DFT results

- CdSe/Ga0.1875Al0.8125Sb (substrate: GaSb(110)): HSE06+SOC hole barrier from the first layer into the second -1.289 eV, calculated first layer's gap 1.389 eV, calculated second layer's gap 1.359 eV
- film of Co2Si(101) on CaMg2Bi2(10-11): r2SCAN+rVV10 with HSE06 band edges (remark: this method failed a lab check: a barrier's change between two metals on one substrate) electron barrier 0.42 eV